DFT results

At the GGA-PBE level, GeSi₈C (Imm2, no. 44) (remark: doubtful) shows an elastic Debye temperature of 591.1 K.